* hexagonal LaYCl6 [P-6]: DFT-PBE (remark: doubtful: it includes the strain energy of another functional's geometry) ΔE_mix vs. P63/m LaCl3 and P63/m YCl3 11.21 meV per atom